Simulation summary

PBE0-D3(BJ) gives the gas-phase reaction Cr(Me-amd)3 → Cr(Me-amd)2 + Me-amd (Me-amd: N,N'-dimethylacetamidinato) a Cr-N distance to the leaving ligand in the reactant of 2.039 Å, a total Wiberg-Mayer bond order to the leaving ligand of 0.83, a Bader charge on the leaving ligand in the reactant of -0.60 e and an electronic dissociation energy to unrelaxed fragments of 414 kJ/mol.